{"formula": "monoclinic Rb4Ge3SiTe6", "sg": "P2_1", "xc": "r2SCAN+rVV10", "theoretical density [g/cm^3]": 4.34, "signed distance to the hull of all other phases (positive above) [meV per atom]": 156, "cohesive energy of the solid [eV atom⁻¹]": 3.03}
{"formula": "triclinic Cr3Si4O12", "sg": "P1", "xc": "r2SCAN+U+rVV10", "theoretical density [g/cm^3]": 3.43, "signed distance to the hull of all other phases (positive above) [meV per atom]": 67}